Calculations on the S jump along Si(0)-Si(+1)-O (entry 16, Si-Si distance 2.34 Å, Si-O-Si angle 139°) in model A of the Si(001)-SiO2 interface with a net charge of +1 with PET-MAD (a learned potential) yield a form. energy (ref. atom in c-Si and same-charge host) of 0.436 eV and a final-state energy relative to the initial state of the hop of 0.718 eV.
With kinetic Monte Carlo on r²SCAN (VASP), we obtain for oxygen adsorbed on Re(0001) after dosing 1000 L O2 at 250 K an O_ads coverage of 0.76 ML.
With OrbMol (a learned potential, on PBE0 structures), we obtain for the insertion of GaF into H3Sn-I an E_bind of the complex of 31.96 kJ mol⁻¹, a barrier to insertion of 63.21 kJ mol⁻¹ and a ΔE of reaction of 16.29 kJ mol⁻¹.
Calculations on O adsorbed on monolayer Re on Rh(111) with PET-MAD (a learned potential) yield an adsorption energy of oxygen at a coverage of 1/4 ML of -4.18 eV, an energy of adsorption of additional oxygen from 1/4 up to 1/2 monolayer coverage of -4.22 eV, a differential O adsorption energy from 1/2 to 1 ML of -3.72 eV and a perpendicular O vibrational frequency at 1/4 ML of 530 1/cm.
Calculations on O/Ru(0001) at -4.8% strain with BEEF-vdW (VASP, free layers: 2, k points: 12, layers: 4) yield an adsorption energy of oxygen at a coverage of 1/4 ML of -2.43 eV, an energy of adsorption of additional oxygen from 1/4 up to 1/2 monolayer coverage of -1.93 eV, a differential O adsorption energy from 1/2 to 1 ML of -1.05 eV, a Δφ(θ = 1/4 ML) of 0.37 eV and a perpendicular O vibrational frequency at 1/4 ML of 512 1/cm.
Calculations on O2 on a monolayer of Au on Nb(110) at +8% strain, bare with BEEF-vdW (Quantum ESPRESSO) yield an O2 dissociation barrier of 0.40 eV, an O2 adsorption energy (dissociative) of -2.86 eV and a WF before O2 adsorption of 4.55 eV.
Calculations on S hopping along Sn(for Si³⁺)-Se(for O)-Ge(for Si⁴⁺) at a Si(111)/SiO2 interface, model C (across 34: Si-O-Si 150°) with PET-MAD (a learned potential) yield a final-state energy relative to the initial state of the hop of -0.372 eV and an E_m of 0.295 eV.
With LDA (CP2K, on a learned potential's structure), we obtain for the W Σ3(112) GB with interstitial P at site 1 and S substituting for W at the loose and tight sites in a 3× supercell a specific GB resistivity γ of 1.639 fΩ m².
Calculations on an O adlayer on a monolayer Ir film atop Ag on the W(110) substrate with BEEF-vdW (Quantum ESPRESSO) yield an adsorption energy of oxygen at a coverage of 1/4 ML of -2.40 eV, an energy of adsorption of additional oxygen from 1/4 up to 1/2 monolayer coverage of -2.18 eV, a differential O adsorption energy from 1/2 to 1 ML of -0.758 eV, a Δφ(θ = 1/4 ML) of 0.02 eV and a perpendicular O vibrational frequency at 1/4 ML of 384 1/cm.
With HSE, we obtain for the Si⁰–Si²⁺–O pathway for silicon migration (entry 38, Si–Si distance of 2.34 Å and Si–O–Si angle of 143°) in model A of the interface between (001) silicon and SiO2 a formation energy with the atom's chemical potential taken in crystalline Si of 4.20 eV, a final-state energy relative to the initial state of the hop of 1.07 eV and an E_m of 1.24 eV.
With PET-MAD (a learned potential), we obtain for a Σ = 7 (123) boundary in Mo with C inserted into interstice 3 an E_seg per defect of -1.37 eV, a grain boundary energy of 0.562 J/m^2 and an excess free volume of 0.397 Å.
Calculations on the insertion of P(PH2) into the H3Si–SiH3 bond with CCSD(T) at the basis limit yield a barrier to insertion of 36.21 kJ mol⁻¹, a ΔE of reaction of -242.69 kJ mol⁻¹ and a singlet–triplet separation of the inserting reagent of 12.80 kJ mol⁻¹.
Calculations on the S-substituted (10-11) grain boundary of Ru (small-volume site) with r²SCAN (our DFT code, on a learned potential's structure) yield a specific GB resistivity γ of 0.7664 fΩ m².
Calculations on oxygen on Ir(111) at +5% strain with PET-MAD (a learned potential) yield an adsorption energy of oxygen at a coverage of 1/4 ML of -3.28 eV, an energy of adsorption of additional oxygen from 1/4 up to 1/2 monolayer coverage of -2.45 eV, a differential O adsorption energy from 1/2 to 1 ML of -1.68 eV and a perpendicular O vibrational frequency at 1/4 ML of 387 1/cm.
With PET-MAD (a learned potential), we obtain for C hopping along NH(for O)-Si⁴⁺-O at a Si(001)/SiO2 interface, model B (around 12: Si-O-Si 138° and 133°) at +4.0% strain a formation energy with the atom's chemical potential taken in crystalline Si of 3.43 eV and a final-state energy relative to the initial state of the hop of 0.716 eV.
Calculations on a (10-13) grain boundary in Ru, second form, with O in hole 1 and O in hole 3 with PET-MAD (a learned potential) yield an E_seg per defect of -1.79 eV, a grain boundary energy of -1.66 J/m^2 and an excess free volume of 0.795 Å.
With the mean of r²SCAN and BEEF-vdW, we obtain for oxygen chemisorbed on a one-atom-thick ruthenium overlayer on zinc on the (111) face of silver at -2 percent strain an adsorption energy of oxygen at a coverage of 1/4 ML of -3.47 eV, an energy of adsorption of additional oxygen from 1/4 up to 1/2 monolayer coverage of -3.14 eV, a differential O adsorption energy from 1/2 to 1 ML of -2.30 eV, a Δφ(θ = 1/4 ML) of 0.20 eV, a perpendicular O vibrational frequency at 1/4 ML of 479 1/cm and an energy to exchange the top two layers with adsorbed oxygen of 0.25 eV per atom.
With r²SCAN, we obtain for a Σ9(114) grain boundary in W with its roomy atom taken out an E_seg per defect of -3.42 eV, a grain boundary energy of 2.65 J/m^2, an excess free volume of 0.343 Å and a specific GB resistivity γ of 1.287 fΩ m².
Calculations on the insertion of Al(CH3) into the H3Si–OH bond with CCSD(T) at the basis limit yield an E_bind of the complex of 26.78 kJ mol⁻¹, a barrier to insertion of 9.79 kJ mol⁻¹ and a ΔE of reaction of -167.31 kJ mol⁻¹.
With PET-MAD (a learned potential), we obtain for a Σ13(510) grain boundary in copper with one carbon atom occupying interstice 3 and another replacing the host atom at the expanded site an E_seg per defect of -1.04 eV, a grain boundary energy of -0.0968 J/m^2 and an excess free volume of 0.845 Å.
With PET-MAD (a learned potential), we obtain for B diffusion along the Si³⁺-Si³⁺-O path at the Si(001)/SiO2 interface (model B, entry 68, Si-Si bond length 2.26 Å, Si-O-Si bond angle 167°) a final-state energy relative to the initial state of the hop of -2.37 eV and an E_m of 0.846 eV.
With CCSD(T) (PySCF, jul-cc-pV(D+d)Z), we obtain for the insertion of GeH2 into H3Si-GeH3 a barrier to insertion of 25.40 kJ mol⁻¹, a ΔE of reaction of -168.60 kJ mol⁻¹ and a singlet–triplet separation of the inserting reagent of 103.64 kJ mol⁻¹.
Calculations on adsorbed oxygen on a single-layer Ti skin on Pt(111) (slab strained by +1%) with PET-MAD (a learned potential) yield an adsorption energy of oxygen at a coverage of 1/4 ML of -6.74 eV, an energy of adsorption of additional oxygen from 1/4 up to 1/2 monolayer coverage of -6.71 eV, a differential O adsorption energy from 1/2 to 1 ML of -6.01 eV and a perpendicular O vibrational frequency at 1/4 ML of 499 1/cm.
With HSE06 + spin-orbit coupling, we obtain for P_Si in the film at the a-Ti0.50Si0.50/Si interface (wide sample 4, site 8, coordination: 4 Ti, 5 Si) an energy change on segregation from the bulk of -0.784 eV and a change in electron Schottky barrier height of 0.0606 eV.